Relaxed structures from a DFT study of Ir on Si's site at the perfect 60° dislocation in Si (Fd-3m)

They can include metastable forms and reference structures, such as a clean host or a free molecule. Learned potentials proposed many of the starting structures, and made any amorphous part.

The defect in the dipole's cell (IrSi575, net moment 0.6 μB), relaxed in r2SCAN:
576
Lattice="18.2425 -18.9558 -1.0481 21.6862 18.9558 0.6063 0 0 15.3992" pbc="T T T"
Si 23.822 -0.405 -0.196
Si 25.973 0.412 -0.22
Si 17.619 -2.759 -0.066
Si 19.824 -16.199 0.011
Si 22.109 -15.398 0.022
Si 20.046 -6.72 0.046
Si 22.258 -5.923 0.041
Si 15.47 -3.596 0.003
Si 22.103 -3.558 -0.047
Si 24.316 -2.741 -0.04
Si 15.478 -15.437 0.067
Si 15.635 -13.085 0.135
Si 22.275 -13.029 0.07
Si 17.84 -12.251 0.088
Si 24.549 -12.262 0.109
Si 17.888 -9.891 0.105
Si 24.596 -9.867 0.103
Si 20.099 -9.084 0.079
Si 13.497 -6.836 0.144
Si 26.847 -6.633 0.106
Si 15.638 -5.95 0.083
Si 29.103 -3.308 0.063
Si 11.296 -3.177 0.139
Si 13.538 -9.154 0.174
Si 26.852 -9.059 0.161
Si 29.107 -5.748 0.173
Si 11.339 -9.887 0.343
Si 31.555 -2.646 0.339
Si 10.892 -0.929 0.328
Si 32.231 -0.333 0.445
Si 9.129 -6.143 0.481
Si 38.805 -0.425 0.519
Si 34.505 0.391 0.52
Si 6.915 -6.789 0.606
Si 9.144 -3.858 0.589
Si 34.945 2.727 0.73
Si 4.997 -2.746 0.758
Si 30.794 3.831 0.893
Si 33.023 6.763 0.88
Si 5.439 -0.408 0.97
Si 7.712 0.316 1.037
Si 1.152 0.412 0.977
Si 30.809 6.117 1.003
Si 29.044 0.902 1.14
Si 8.401 2.627 1.132
Si 28.598 9.861 1.142
Si 28.639 3.149 1.338
Si 10.841 3.302 1.339
Si 10.841 5.758 1.292
Si 26.44 6.81 1.338
Si 13.084 9.081 1.308
Si 26.399 9.129 1.31
Si 17.675 5.915 1.433
Si 24.299 5.924 1.393
Si 13.093 6.651 1.356
Si 19.889 6.71 1.431
Si 19.838 9.073 1.403
Si 15.347 9.865 1.378
Si 22.05 9.875 1.378
Si 22.101 12.235 1.399
Si 15.398 12.256 1.377
Si 17.674 13.019 1.419
Si 24.307 13.066 1.351
Si 24.466 15.418 1.423
Si 15.618 2.732 1.493
Si 22.31 2.744 1.538
Si 17.829 3.549 1.512
Si 24.466 3.568 1.467
Si 17.871 15.385 1.488
Si 20.144 16.185 1.49
Si 13.97 -0.452 1.671
Si 20.537 -0.413 1.718
Si 27.182 -0.306 1.742
Si 16.108 0.393 1.658
Si 22.717 0.402 1.724
Si 18.756 -15.4 1.947
Si 18.751 -3.566 1.872
Si 25.544 -3.495 1.92
Si 14.368 -2.804 1.92
Si 20.938 -2.761 1.857
Si 16.519 -16.24 1.972
Si 18.929 -13.039 2.002
Si 21.167 -12.235 1.995
Si 21.22 -9.867 2.003
Si 16.793 -9.099 2.035
Si 23.458 -9.075 2.018
Si 16.734 -6.744 2.009
Si 23.421 -6.695 1.978
Si 18.919 -5.927 1.962
Si 25.657 -5.879 2.01
Si 12.358 -3.909 2.044
Si 27.791 -2.615 1.958
Si 14.573 -12.267 2.068
Si 14.61 -9.929 2.095
Si 27.974 -9.909 2.106
Si 30.229 -6.609 2.13
Si 12.433 -6.191 2.12
Si 32.522 -5.878 2.246
Si 10.236 -9.168 2.306
Si 32.641 -3.492 2.288
Si 31.167 0.699 2.266
Si 10.229 -6.867 2.367
Si 34.994 -2.764 2.354
Si 35.502 -0.433 2.443
Si 8.129 -2.95 2.548
Si 37.771 0.378 2.459
Si 5.869 -5.967 2.554
Si 5.944 -3.639 2.651
Si 33.95 3.607 2.671
Si 10.847 -0.896 2.774
Si 31.746 2.925 2.763
Si 34.053 5.937 2.777
Si 2.196 -0.397 2.903
Si 4.482 0.408 2.938
Si 8.569 -0.666 2.958
Si 4.955 2.746 2.995
Si 29.717 6.819 2.978
Si 29.698 9.122 3.039
Si 7.301 3.472 3.06
Si 7.421 5.864 3.091
Si 27.551 6.037 3.245
Si 9.709 6.611 3.195
Si 11.963 9.914 3.22
Si 25.312 9.93 3.228
Si 12.147 2.633 3.319
Si 14.283 5.887 3.304
Si 16.52 6.694 3.346
Si 23.193 6.72 3.317
Si 16.482 9.073 3.312
Si 23.139 9.076 3.295
Si 18.723 9.858 3.329
Si 18.779 12.226 3.342
Si 25.349 12.257 3.262
Si 21.02 13.026 3.335
Si 25.559 2.786 3.415
Si 14.393 3.503 3.381
Si 21.175 3.557 3.442
Si 27.649 3.711 3.372
Si 21.006 5.915 3.362
Si 21.209 15.387 3.403
Si 23.447 16.219 3.379
Si 12.687 0.313 3.499
Si 18.99 2.749 3.457
Si 17.215 -0.419 3.623
Si 19.38 0.402 3.614
Si 23.922 -0.392 3.673
Si 26.093 0.478 3.675
Si 15.477 -3.601 3.844
Si 22.106 -3.552 3.803
Si 17.622 -2.764 3.783
Si 24.325 -2.74 3.819
Si 19.822 -16.197 3.862
Si 15.462 -15.436 3.903
Si 22.104 -15.392 3.871
Si 22.272 -13.026 3.919
Si 17.838 -12.253 3.935
Si 20.099 -9.084 3.927
Si 20.048 -6.718 3.891
Si 15.636 -5.957 3.938
Si 22.262 -5.92 3.889
Si 11.22 -2.997 3.853
Si 15.628 -13.082 3.974
Si 24.545 -12.26 3.957
Si 17.887 -9.892 3.953
Si 24.593 -9.868 3.953
Si 26.849 -9.066 4.012
Si 13.509 -6.876 4.048
Si 26.838 -6.642 3.963
Si 29.091 -5.757 4.029
Si 29.076 -3.31 3.982
Si 13.541 -9.187 4.053
Si 11.335 -9.913 4.199
Si 31.505 -2.646 4.2
Si 32.055 -0.31 4.213
Si 9.138 -6.098 4.319
Si 34.401 0.402 4.331
Si 6.926 -6.763 4.448
Si 9.137 -3.799 4.414
Si 38.808 -0.431 4.372
Si 5.026 -2.747 4.625
Si 34.919 2.727 4.564
Si 33.012 6.734 4.739
Si 1.135 0.417 4.821
Si 30.799 3.77 4.773
Si 5.541 -0.421 4.86
Si 30.799 6.068 4.867
Si 7.884 0.294 4.975
Si 8.434 2.632 4.993
Si 28.602 9.884 4.987
Si 10.847 5.758 5.149
Si 26.428 6.848 5.134
Si 26.396 9.16 5.131
Si 10.857 3.307 5.199
Si 24.297 5.936 5.239
Si 13.097 6.647 5.21
Si 13.087 9.071 5.167
Si 15.345 9.865 5.228
Si 22.052 9.873 5.228
Si 15.392 12.258 5.229
Si 24.314 13.061 5.212
Si 15.607 2.733 5.34
Si 28.715 2.965 5.331
Si 24.449 3.581 5.326
Si 17.672 5.91 5.284
Si 19.887 6.705 5.284
Si 19.838 9.07 5.255
Si 22.104 12.235 5.251
Si 17.668 13.016 5.267
Si 17.836 15.383 5.323
Si 24.487 15.416 5.287
Si 20.122 16.183 5.33
Si 22.298 2.753 5.38
Si 17.825 3.542 5.363
Si 13.838 -0.497 5.494
Si 20.541 -0.412 5.547
Si 16.005 0.383 5.493
Si 22.706 0.411 5.537
Si 18.741 -3.571 5.719
Si 20.921 -2.761 5.697
Si 27.239 -0.327 5.679
Si 16.503 -16.236 5.815
Si 18.747 -15.404 5.795
Si 21.163 -12.239 5.847
Si 23.414 -6.701 5.83
Si 18.924 -5.929 5.811
Si 12.288 -3.741 5.807
Si 25.529 -3.505 5.786
Si 14.372 -2.807 5.758
Si 18.923 -13.043 5.853
Si 14.59 -12.281 5.924
Si 21.215 -9.87 5.854
Si 16.797 -9.098 5.885
Si 23.454 -9.081 5.87
Si 16.741 -6.743 5.858
Si 12.386 -6.066 5.937
Si 25.649 -5.887 5.87
Si 27.779 -2.64 5.881
Si 14.626 -9.955 5.955
Si 27.973 -9.905 5.96
Si 30.224 -6.601 5.989
Si 10.239 -9.151 6.147
Si 32.517 -5.867 6.096
Si 32.627 -3.477 6.149
Si 10.221 -6.848 6.207
Si 34.983 -2.76 6.201
Si 31.366 0.638 6.235
Si 35.458 -0.422 6.257
Si 37.748 0.381 6.29
Si 5.886 -5.961 6.409
Si 8.191 -2.949 6.423
Si 29.086 0.865 6.42
Si 5.99 -3.631 6.516
Si 33.994 3.613 6.537
Si 31.808 2.92 6.639
Si 34.07 5.94 6.633
Si 2.175 -0.393 6.731
Si 4.443 0.419 6.747
Si 4.954 2.751 6.836
Si 29.708 6.835 6.82
Si 8.771 -0.723 6.916
Si 7.3 3.486 6.9
Si 7.419 5.874 6.937
Si 29.701 9.136 6.881
Si 9.708 6.617 7.045
Si 27.572 3.876 7.139
Si 27.502 6.159 7.062
Si 23.144 9.08 7.147
Si 11.962 9.92 7.071
Si 25.329 9.906 7.088
Si 25.367 12.244 7.118
Si 12.15 2.602 7.18
Si 14.39 3.494 7.238
Si 14.279 5.882 7.161
Si 21.014 5.914 7.214
Si 16.516 6.691 7.196
Si 23.2 6.726 7.169
Si 16.479 9.071 7.162
Si 18.719 9.857 7.178
Si 18.774 12.226 7.19
Si 21.014 13.024 7.182
Si 21.193 15.385 7.24
Si 23.428 16.224 7.215
Si 18.992 2.749 7.308
Si 25.555 2.781 7.254
Si 21.179 3.553 7.297
Si 17.213 -0.415 7.44
Si 12.75 0.286 7.423
Si 19.39 0.401 7.446
Si 23.805 -0.399 7.502
Si 25.952 0.431 7.507
Si 22.066 -3.561 7.639
Si 17.617 -2.759 7.629
Si 24.259 -2.738 7.646
Si 19.823 -16.2 7.71
Si 22.108 -15.399 7.721
Si 20.041 -6.723 7.744
Si 22.251 -5.925 7.74
Si 15.468 -3.597 7.701
Si 15.476 -15.439 7.767
Si 15.633 -13.087 7.836
Si 22.274 -13.03 7.77
Si 17.839 -12.254 7.788
Si 24.547 -12.263 7.81
Si 17.886 -9.893 7.804
Si 24.594 -9.869 7.806
Si 20.096 -9.087 7.778
Si 13.496 -6.838 7.843
Si 26.839 -6.637 7.822
Si 15.637 -5.951 7.782
Si 11.299 -3.177 7.839
Si 13.536 -9.157 7.874
Si 26.849 -9.061 7.866
Si 29.095 -5.747 7.892
Si 29.07 -3.308 7.917
Si 11.337 -9.893 8.044
Si 10.893 -0.928 8.029
Si 31.532 -2.649 8.094
Si 9.129 -6.143 8.181
Si 38.799 -0.426 8.214
Si 32.221 -0.339 8.162
Si 34.498 0.387 8.227
Si 6.916 -6.789 8.306
Si 9.146 -3.857 8.29
Si 34.943 2.723 8.432
Si 4.998 -2.745 8.457
Si 30.787 3.814 8.601
Si 33.019 6.756 8.581
Si 5.44 -0.408 8.669
Si 7.713 0.316 8.738
Si 1.149 0.411 8.674
Si 30.805 6.103 8.707
Si 8.402 2.627 8.833
Si 28.599 9.861 8.842
Si 29.028 0.87 8.873
Si 28.633 3.126 9.041
Si 10.842 3.302 9.041
Si 10.841 5.759 8.996
Si 26.439 6.81 9.038
Si 13.082 9.088 9.024
Si 26.399 9.129 9.01
Si 24.307 13.066 9.05
Si 17.675 5.915 9.132
Si 24.295 5.931 9.095
Si 13.091 6.655 9.064
Si 19.889 6.709 9.131
Si 19.838 9.073 9.102
Si 15.344 9.87 9.076
Si 22.05 9.875 9.077
Si 22.101 12.235 9.097
Si 15.393 12.263 9.078
Si 17.669 13.022 9.115
Si 24.467 15.418 9.12
Si 15.619 2.732 9.193
Si 22.305 2.747 9.239
Si 17.829 3.549 9.212
Si 24.458 3.579 9.171
Si 17.845 15.389 9.167
Si 20.128 16.186 9.175
Si 13.971 -0.452 9.371
Si 20.529 -0.411 9.418
Si 16.11 0.393 9.358
Si 22.707 0.405 9.425
Si 27.154 -0.35 9.453
Si 18.756 -15.4 9.646
Si 18.742 -3.566 9.572
Si 25.458 -3.493 9.586
Si 14.371 -2.804 9.621
Si 20.925 -2.76 9.555
Si 16.521 -16.24 9.671
Si 18.928 -13.04 9.702
Si 21.166 -12.237 9.695
Si 21.216 -9.87 9.704
Si 16.792 -9.1 9.734
Si 23.452 -9.078 9.719
Si 16.733 -6.745 9.708
Si 23.411 -6.7 9.677
Si 18.917 -5.927 9.662
Si 25.637 -5.871 9.715
Si 12.361 -3.908 9.744
Si 14.571 -12.269 9.768
Si 14.608 -9.931 9.795
Si 27.975 -9.897 9.814
Si 12.434 -6.191 9.82
Si 27.678 -2.689 9.815
Si 30.223 -6.559 9.862
Si 32.529 -5.867 9.949
Si 10.236 -9.168 10.006
Si 32.663 -3.488 10.026
Si 31.164 0.675 9.997
Si 10.229 -6.868 10.067
Si 35.007 -2.763 10.052
Si 35.508 -0.433 10.146
Si 8.128 -2.949 10.248
Si 37.774 0.38 10.158
Si 5.868 -5.966 10.253
Si 5.943 -3.639 10.351
Si 33.948 3.6 10.375
Si 10.847 -0.896 10.474
Si 31.747 2.907 10.469
Si 34.052 5.932 10.478
Si 2.195 -0.397 10.599
Si 4.482 0.409 10.637
Si 8.57 -0.666 10.658
Si 4.956 2.748 10.695
Si 29.716 6.817 10.678
Si 29.698 9.121 10.738
Si 7.301 3.475 10.76
Si 7.422 5.868 10.793
Si 27.55 6.036 10.944
Si 9.71 6.618 10.898
Si 11.957 9.942 10.935
Si 25.311 9.931 10.927
Si 12.148 2.633 11.02
Si 14.284 5.888 11.005
Si 16.521 6.696 11.044
Si 23.192 6.723 11.019
Si 16.482 9.076 11.01
Si 23.138 9.078 10.996
Si 18.723 9.86 11.026
Si 18.778 12.229 11.037
Si 25.348 12.258 10.961
Si 21.019 13.027 11.032
Si 25.554 2.79 11.112
Si 14.394 3.503 11.082
Si 21.175 3.557 11.145
Si 27.647 3.71 11.07
Si 21.006 5.916 11.063
Si 21.202 15.389 11.091
Si 23.443 16.22 11.072
Si 12.688 0.312 11.2
Si 18.99 2.749 11.159
Si 17.215 -0.42 11.326
Si 19.38 0.402 11.317
Si 23.914 -0.391 11.371
Si 26.086 0.482 11.37
Si 15.48 -3.6 11.547
Si 22.086 -3.552 11.504
Si 17.627 -2.764 11.489
Si 24.298 -2.742 11.515
Si 19.825 -16.195 11.561
Si 15.462 -15.438 11.603
Si 22.106 -15.389 11.571
Si 22.276 -13.021 11.619
Si 17.838 -12.254 11.635
Si 20.098 -9.084 11.627
Si 20.045 -6.718 11.592
Si 15.637 -5.956 11.638
Si 22.257 -5.919 11.589
Ir 29.173 -3.221 11.575
Si 11.22 -2.997 11.553
Si 15.628 -13.083 11.674
Si 24.549 -12.251 11.657
Si 17.886 -9.892 11.653
Si 24.6 -9.854 11.653
Si 26.854 -9.033 11.712
Si 13.51 -6.876 11.748
Si 26.866 -6.589 11.657
Si 29.091 -5.557 11.727
Si 13.541 -9.187 11.753
Si 11.336 -9.912 11.899
Si 32.073 -0.374 11.926
Si 9.138 -6.098 12.018
Si 31.524 -2.727 11.977
Si 34.403 0.391 12.037
Si 6.925 -6.761 12.147
Si 9.137 -3.799 12.113
Si 38.813 -0.431 12.07
Si 5.021 -2.747 12.323
Si 34.922 2.719 12.266
Si 33.012 6.735 12.438
Si 1.139 0.418 12.519
Si 30.8 3.771 12.47
Si 5.54 -0.42 12.559
Si 30.799 6.07 12.566
Si 7.883 0.295 12.675
Si 8.434 2.633 12.693
Si 28.601 9.885 12.685
Si 10.848 5.762 12.848
Si 26.427 6.85 12.832
Si 26.395 9.161 12.83
Si 10.857 3.31 12.898
Si 24.297 5.935 12.94
Si 13.097 6.652 12.91
Si 13.087 9.08 12.867
Si 15.348 9.868 12.927
Si 22.051 9.875 12.929
Si 22.103 12.237 12.949
Si 15.398 12.258 12.929
Si 24.313 13.062 12.911
Si 15.608 2.731 13.041
Si 28.717 2.966 13.025
Si 24.45 3.579 13.027
Si 17.672 5.911 12.984
Si 19.887 6.707 12.984
Si 19.837 9.072 12.954
Si 17.673 13.017 12.966
Si 17.856 15.382 13.02
Si 24.481 15.418 12.984
Si 20.133 16.182 13.026
Si 22.299 2.751 13.083
Si 17.826 3.543 13.063
Si 13.839 -0.498 13.194
Si 16.006 0.382 13.194
Si 22.709 0.408 13.241
Si 20.544 -0.413 13.251
Si 27.259 -0.358 13.332
Si 18.75 -3.569 13.428
Si 20.932 -2.76 13.411
Si 27.836 -2.71 13.368
Si 16.509 -16.234 13.514
Si 18.751 -15.402 13.495
Si 21.165 -12.237 13.546
Si 23.416 -6.697 13.529
Si 18.926 -5.928 13.513
Si 12.289 -3.74 13.507
Si 25.543 -3.492 13.46
Si 14.373 -2.808 13.459
Si 18.925 -13.041 13.552
Si 14.591 -12.28 13.623
Si 21.217 -9.868 13.553
Si 16.798 -9.097 13.585
Si 23.455 -9.077 13.568
Si 16.742 -6.741 13.559
Si 30.23 -6.558 13.649
Si 12.386 -6.065 13.636
Si 25.648 -5.876 13.557
Si 14.627 -9.954 13.655
Si 27.979 -9.891 13.651
Si 10.239 -9.15 13.845
Si 32.535 -5.86 13.798
Si 10.221 -6.847 13.906
Si 32.735 -3.478 13.852
Si 35.047 -2.76 13.919
Si 31.376 0.638 13.916
Si 35.48 -0.42 13.958
Si 37.761 0.385 13.991
Si 5.885 -5.961 14.108
Si 8.188 -2.949 14.121
Si 29.091 0.859 14.091
Si 5.987 -3.63 14.215
Si 33.996 3.615 14.234
Si 31.811 2.921 14.335
Si 34.072 5.942 14.332
Si 2.175 -0.393 14.431
Si 4.443 0.42 14.447
Si 4.955 2.753 14.536
Si 29.707 6.84 14.517
Si 8.769 -0.724 14.615
Si 7.301 3.49 14.599
Si 7.422 5.879 14.635
Si 29.701 9.14 14.578
Si 9.71 6.626 14.741
Si 27.576 3.88 14.831
Si 27.502 6.163 14.759
Si 23.144 9.08 14.847
Si 11.963 9.946 14.761
Si 25.329 9.906 14.788
Si 25.366 12.244 14.817
Si 12.149 2.602 14.878
Si 25.567 2.77 14.945
Si 14.39 3.493 14.935
Si 14.28 5.88 14.857
Si 21.014 5.914 14.914
Si 16.517 6.691 14.895
Si 23.201 6.725 14.869
Si 16.481 9.071 14.86
Si 18.72 9.858 14.878
Si 18.776 12.226 14.889
Si 21.015 13.025 14.883
Si 21.194 15.385 14.944
Si 23.429 16.224 14.917
Si 18.993 2.749 15.009
Si 21.18 3.553 14.998
Si 17.215 -0.415 15.141
Si 12.749 0.286 15.122
Si 19.393 0.401 15.148
